First-principles data

| compound | case | functional | remark | result |
|---|---|---|---|---|
| gas-phase reaction ZrCl2(NH2)2 → ZrCl(NH2)2 + Cl | - | ωB97M-V//PBE0-D3(BJ) | not checked against measurements | bond dissociation enthalpy at 298 K 495.8 kJ/mol; Gibbs energy of reaction at 298 K and 1 bar 457 kJ/mol; Gibbs energy of reaction at 500 K and 1 bar 430 kJ/mol; Gibbs energy of reaction at 700 K and 1 bar 404 kJ/mol |
| gas-phase reaction Al(SH)3 → Al(SH)2 + SH | - | PBE0-D3(BJ) | not checked against measurements | bond dissociation enthalpy at 298 K 376.3 kJ/mol; reaction entropy at 298 K and 1 bar 151 J/(mol K) |
| gas-phase reaction Mo(CO)5(PF3) → Mo(CO)4(PF3) + CO | - | ωB97M(2)//PBE0-D3(BJ) | this method missed its lab check | bond dissociation enthalpy at 298 K 170.5 kJ/mol |
| the gas-phase reaction SnMe3(NEtMe) → SnMe2(NEtMe) + Me | - | ωB97M(2)//PBE0-D3(BJ) | - | bond dissociation enthalpy at 298 K 283.2 kJ/mol |
| gas-phase reaction Zn(OH) → Zn + OH | - | PBE0-D3(BJ) | not checked against measurements | bond dissociation enthalpy at 298 K 178.6 kJ/mol; reaction entropy at 298 K and 1 bar 93 J/(mol K) |
| the gas-phase reaction Ru(CO)5 → Ru(CO)4 + CO | - | PBE0-D3(BJ) | this method missed its lab check | bond dissociation enthalpy at 298 K 144.4 kJ/mol; reaction entropy at 298 K and 1 bar 164 J/(mol K) |
| gas-phase reaction ZnMe(CF3) → Zn(CF3) + Me | - | ωB97M(2)//PBE0-D3(BJ) | the same calculation in ωB97M-V missed its lab check | bond dissociation enthalpy at 298 K 319.1 kJ/mol |
| gas-phase reaction AlMe2I → AlMe2 + I | - | PBE0-D3(BJ) | not checked against measurements | bond dissociation enthalpy at 298 K 354.6 kJ/mol; reaction entropy at 298 K and 1 bar 121 J/(mol K) |
| gas-phase reaction HfCl3(NEt2) → HfCl2(NEt2) + Cl | - | r²SCAN-D4//PBE0-D3(BJ) | not checked against measurements | bond dissociation enthalpy at 298 K 513.3 kJ/mol |
| gas-phase reaction SnH3(NEt2) → SnH2(NEt2) + H | - | ωB97M(2)//PBE0-D3(BJ) | - | bond dissociation enthalpy at 298 K 300.8 kJ/mol |
| gas-phase reaction MoCpEt(CO)3 → MoEt(CO)3 + Cp | - | ωB97M-V//PBE0-D3(BJ) | not checked against measurements | bond dissociation enthalpy at 298 K 389.6 kJ/mol; Gibbs energy of reaction at 298 K and 1 bar 324 kJ/mol; Gibbs energy of reaction at 500 K and 1 bar 279 kJ/mol; Gibbs energy of reaction at 700 K and 1 bar 235 kJ/mol |
| gas-phase reaction AuMe(CNMe) → AuMe + CNMe | CNMe: methyl isocyanide | ωB97M-V//PBE0-D3(BJ) | this method missed its lab check | bond dissociation enthalpy at 298 K 167.3 kJ/mol; Gibbs energy of reaction at 298 K and 1 bar 125 kJ/mol; Gibbs energy of reaction at 500 K and 1 bar 95 kJ/mol; Gibbs energy of reaction at 700 K and 1 bar 65 kJ/mol |
| gas-phase reaction InFCl2 → InFCl + Cl | - | r²SCAN-D4//PBE0-D3(BJ) | not checked against measurements | bond dissociation enthalpy at 298 K 350.0 kJ/mol |
| gas-phase reaction W(CO)5(PEt3) → W(CO)5 + PEt3 | - | ωB97M-V//PBE0-D3(BJ) | this method missed its lab check | bond dissociation enthalpy at 298 K 230.7 kJ/mol; Gibbs energy of reaction at 298 K and 1 bar 174 kJ/mol; Gibbs energy of reaction at 500 K and 1 bar 133 kJ/mol; Gibbs energy of reaction at 700 K and 1 bar 93 kJ/mol |
| the gas-phase reaction AlH2(NH2) → AlH(NH2) + H | - | PBE0-D3(BJ) | not checked against measurements | bond dissociation enthalpy at 298 K 338.7 kJ/mol; reaction entropy at 298 K and 1 bar 121 J/(mol K) |
| gas-phase reaction BBr3(PH3) → BBr3 + PH3 | - | ωB97M-V//PBE0-D3(BJ) | this method missed its lab check | bond dissociation enthalpy at 298 K 41.3 kJ/mol; Gibbs energy of reaction at 298 K and 1 bar -4 kJ/mol; Gibbs energy of reaction at 500 K and 1 bar -35 kJ/mol; Gibbs energy of reaction at 700 K and 1 bar -65 kJ/mol |